DFT results

DFT-HSE06 predicts that Rb₃TlI₄ in R-3m, #166 has a calculated band gap of 3.9 eV.
DFT-r2SCAN predicts that the (11-22) surface plane of Mn₅Si₃C in P6₃/mcm, #193 has a surface energy of 1.6 J/m².
r2SCANh predicts that GaAlTe2 in Cmc21 has a formation energy of -0.5 eV per atom.
r2SCAN+rVV10 gives Ti₃CTe in P4/nmm, #129 a formation energy of -0.5 eV per atom.
DFT-r2SCAN gives the (111) surface of RbBH4 in P42/nmc a surface energy of 0.2 J/m².
DFT-r2SCAN gives CaZr5C3 in C2/m (remark: the magnetic order is undecided) a largest atomic moment of 0.13 μB, a magnetisation of 0.01 T and a size of the spin polarisation at Fermi level of 21 %.
DFT-r2SCAN predicts that Cd₃Cr₉S₁₆ in Cmc2₁, #36 has a magnetic moment of 0.0 μB per atom.
r2SCAN+U gives Cu₂CoScO₅ in P-1, #2 a magnetic moment of 0.0 μB per atom.
DFT-r2SCAN predicts that SrCoMoN₃ in P2₁, #4 has a largest atomic moment of 1.83 μB, a magnetisation of 0.28 T, a size of the spin polarisation at Fermi level of 100 % and a lead of parallel spins over the best other order of 7 meV per magnetic atom.
r2SCAN+U gives Cu₂NiF₈ in P2/c, #13 a magnetic moment of 0.0 μB per atom.
DFT-r2SCAN predicts that LaBiO4 in C2/c has a density of 7.67 g/cm³, an energy above competing phases of 18 meV/atom and a cohesive energy of 5.09 eV/atom.
DFT-r2SCAN predicts that La2CuSiN4 in P21/m has a density of 5.50 g/cm³, an energy above competing phases of 259 meV/atom, a cohesive energy of 5.44 eV/atom and a states at Fermi level of 0.23 per eV per atom.
r2SCAN+rVV10 predicts that Cs₂Ga₆Ge₃Te₁₄ in P-3m1, #164 has a formation energy of -0.5 eV per atom.
DFT-r2SCAN predicts that Li₄CoFeS₄ in Cm, #8 has a volume of 17 Å³ per atom.
r2SCAN+U gives Pd₂ZrO₆ in P-31m, #162 (spin-paired calculation) a formation energy of -1.6 eV per atom.
DFT-r2SCAN gives Nb₃Ni in Pm-3n, #223 a bulk modulus of 192 GPa.